Computed values

- ThCuAs₂ (P4/nmm, #129): DFT (r2SCAN) magnetic moment 0.00 μ_B/atom
- rock-salt mercury monoxide(331) surface (Fm3̄m, #225), another cut: DFT-PBE (remark: perhaps lowered by a distortion) surface formation energy 0.10 J/m^2
- Tb₂YNi₂ (C2/m, #12): DFT (r2SCAN) ΔH_f -0.33 eV atom⁻¹
- LaIrGe2 (Immm), (103) surface: DFT (r2SCAN) (remark: on (103), nearest to Ir and La) energy of dissociatively adsorbed CH₄ with adjacent fragments, using the r²SCAN functional 0.51 eV
- MgPd₃ (P6₃/mmc, #194): DFT (r2SCAN) calculated bandgap energy 0.00 eV
- Na₆Cr₂O₉ (Fm3̄m, #225): DFT (r2SCAN) theoretical density 2.67 g cm⁻³, E_hull (compound itself excluded from the hull) -12 meV/atom, cohesive energy per atom 4.25 eV atom⁻¹
- Al2O3: α-Al2O3 with 1 C and 2 H added, structure 7bd6e2: PBEsol relative energy (starting structure = 0) 0.17 eV
- Ta₄NbC₅ (I4/m, #87), species: H2 O2: DFT (r2SCAN) energy liberated on incorporation of H₂ 0.47 eV per molecule, first-step H₂ uptake by mass 0.23 %, energy liberated on incorporation of O₂ 7.55 eV per molecule, first-step O₂ uptake by mass 13.7 %
- CsLiH₂ (Fd3̄m, #227): hybrid DFT (HSE06) calculated bandgap energy 4.61 eV
- Y₂RuAl(110) surface (Fm3̄m, #225): DFT (r2SCAN) surface formation energy 1.04 J/m^2
- PbZr3Si4O16 (I-42d): hybrid DFT (HSE06) calculated bandgap energy 3.84 eV
- Na₄Y₃InO₈ (C2, #5): DFT (r2SCAN) magnetic moment 0.00 μ_B/atom
- monoclinic aluminum orthoniobate (C2/m, #12): r²SCAN+U, scaled to measurement Mn⁴⁺ R-line energy (r²SCAN+U) 1.85 eV
- Er2MgNi2 (P4/mbm), (110) surface: RPBE dissociative adsorption barrier of gas-phase N₂ (RPBE) 0.20 eV, RPBE activation energy for N₂* dissociation 0.54 eV, non-dissociative N₂ adsorption energy with the RPBE functional -0.59 eV, RPBE dissociative adsorption energy of N₂ (adjacent fragments) -1.56 eV
- BaSnS₃ (Pnma, #62): r²SCAN+rVV10 ΔH_f -1.37 eV atom⁻¹
- AcIr3B2 (C2/m): DFT (r2SCAN) ΔH_f -0.43 eV atom⁻¹
- BaCuAu (P-6m2): DFT-PBE theoretical density 8.12 g cm⁻³, E_hull (compound itself excluded from the hull) 43 meV/atom, cohesive energy per atom 3.27 eV atom⁻¹, density of states at the Fermi level 0.35 per eV per atom
- cadmium tellurate (P2/c, #13): hybrid DFT (HSE06) calculated E_g^dir 2.76 eV
- ZrSn₂S₆ (P3̄1m, #162): hybrid DFT (HSE06) calculated E_g^dir 1.64 eV
- Sc3Si5 on Si, Zr first, 1/3 Al in plane 1, doped to 3 × 10²⁰ cm⁻³: DFT-PBEsol work of separation 2.70 J/m^2, E_F depth into the slab bands 0.00 eV
- HoAuPb (F-43m): DFT (r2SCAN) ΔH_f -0.82 eV atom⁻¹
- RbZrRh5As2 (P4/mmm): DFT-PBE magnetic moment 0.00 μ_B/atom
- Ca₃Ni₇B₂(0001) surface (R3̄m, #166): PET-MAD MLIP transition-state energy for N₂ dissociation on MLIP-relaxed structures -0.32 eV, non-dissociative N₂ adsorption energy for structures optimised and evaluated with a machine-learning interatomic potential -1.64 eV, co-adsorption energy of neighbouring N₂ fragments from a machine-learning interatomic potential at its own optimised geometries -0.52 eV
- chalcopyrite copper aluminium ditelluride: hybrid DFT (HSE06) calculated bandgap energy 2.20 eV; vs measured: band gap 2.06 eV